{"compound": "Al3BP4", "space_group": "P-43m", "method": "PET-OMat-S (machine-learned potential)", "volume [A^3/atom]": 18.3}
{"compound": "SnSi7C8", "space_group": "R3m", "method": "DFT-PBEsol", "a-axis length [Å]": 3.140, "cell length c [Å]": 61.85}
{"compound": "Na3HfF8", "space_group": "Cmcm", "method": "AM05", "computed widest band gap in the vicinity of the Fermi level [eV]": 6.022, "computed electronic gap between occupied and empty levels [eV]": 0.000}
{"compound": "Ag6ZnIn", "space_group": "P4/mmm", "system": "neutral vacant Zn site, 32-atom cell, from the pure elements", "method": "PET-OMAD-S (machine-learned potential)", "formation energy E_f [eV]": 1.10}